DFT results

InSe, 2D slab, +4% uniaxial strain along a shortest lattice vector by LDA (VWN) => hole eff. mass (directional harmonic avg.) 0.707 mₑ
InGaAl2O6 (R3), -3.6% biaxial strain in the (0001) plane by LDA => hole eff. mass (directional harmonic avg.) 2.082 mₑ, ΔE vs. the undeformed cell 42.73 meV per atom, ⟨σ∥⟩ (tension positive) -20.70 GPa
CdSnGe2O7 (C2), -2.4% biaxial strain in the (001) plane by r2SCAN+rVV10 => hole eff. mass (directional harmonic avg.) 2.211 mₑ, ΔE vs. the undeformed cell 8.666 meV per atom, ⟨σ∥⟩ (tension positive) -4.241 GPa
kyanite (Al2SiO5), +3% uniaxial strain along [001], other dimensions held by PBE (remark: doubtful) => hole eff. mass (directional harmonic avg.) 2.658 mₑ, ΔE vs. the undeformed cell 8.019 meV per atom
LaYAl2O6 (P4/mmm) by PBEsol (remark: doubtful) => hole eff. mass (directional harmonic avg.) 0.836 mₑ
YScTa2O8 (P2) by LDA => hole eff. mass (directional harmonic avg.) 1.964 mₑ
BaSrHfZrO6 (F-43m), on the lattice of BaSrHfTiO6 by r2SCAN (remark: doubtful) => hole eff. mass (directional harmonic avg.) 1.264 mₑ
cubic perovskite SrHfS3 by PBE => hole eff. mass (directional harmonic avg.) 0.589 mₑ, Hill shear modulus 41.08 GPa, VRH-averaged elastic modulus E 105.0 GPa, stiffness matrix element C11 157.9 GPa, stiffness matrix element C12 39.28 GPa
YLuAl2O6 (P21/c) by r2SCAN => hole eff. mass (directional harmonic avg.) 1.250 mₑ
TiGeO4 (Pmmm), -2% uniaxial strain along [100] by PBE => hole eff. mass (directional harmonic avg.) 1.922 mₑ, ΔE vs. the undeformed cell 5.223 meV per atom, uniaxial stress σ (positive in tension) -8.107 GPa
SnGeSe2 (Pmn21) by rev-vdW-DF2 => hole eff. mass (directional harmonic avg.) 0.225 mₑ
Ga5ScN6 (P3m1) by LDA => hole eff. mass (directional harmonic avg.) 0.537 mₑ